Simulation summary

amorphous SiO2 with a surface OH density of 4.1 nm⁻², etch step (*O)2Si(OH)2 + H2O(g) → (*O)Si(OH)3 + *OH (H2O breaking the Si-O back bond; once the site has reacted with 1 H2O), at the Si that starts bonded to O at 1.61, O at 1.63, O at 1.63 and O at 1.63 Å, whose 1.63 Å bond breaks, 1.45 nm² cell by transition-state theory on rev-vdW-DF2//r²SCAN+rVV10 (remark: r2SCAN+rVV10 missed its lab check on barriers; one patch of a glass that a learned potential made; one site of one small amorphous model; the surface is metastable, as it has a lower form) -> log10 of the rate of crossing the barrier in s⁻¹ (from the gas at 1 Torr, per free site, 250 °C) -6.7, log10 of the rate of crossing the barrier in s⁻¹ (from the gas at 1 Torr, per free site, 600 °C) -3.3, log10 of the rate constant of crossing the barrier in s⁻¹ (from the adsorbed state, 25 °C) -13.3, log10 of the rate constant of crossing the barrier in s⁻¹ (from the adsorbed state, 250 °C) -2.5, log10 of the rate constant of crossing the barrier in s⁻¹ (from the adsorbed state, 600 °C) 3.2
otherwise Cl-covered Si(001)-2×1, reaction Si2H6(g) → Si2H5* + H* (dissociative adsorption) at the two atoms of one dimer (bare Si and bare Si), 2.36 nm² cell by transition-state theory on HSE06-D3(BJ)//r²SCAN+rVV10 with a ωB97M-V cluster correction (remark: r2SCAN+rVV10 missed its lab check on barriers) -> log10 of the rate of crossing the barrier in s⁻¹ (from the gas at 1 Torr, per free site, 400 °C) 4.1, log10 of the rate of crossing the barrier in s⁻¹ (from the gas at 1 Torr, per free site, 600 °C) 3.6, log10 of the rate of crossing the barrier in s⁻¹ (from the gas at 1 Torr, per free site, 800 °C) 3.3, log10 of the rate of crossing the barrier in s⁻¹ (from the gas at 1 Torr, per free site, 1000 °C) 3.1, log10 of the rate constant of crossing the barrier in s⁻¹ (from the adsorbed state, 400 °C) 9.9, log10 of the rate constant of crossing the barrier in s⁻¹ (from the adsorbed state, 600 °C) 10.4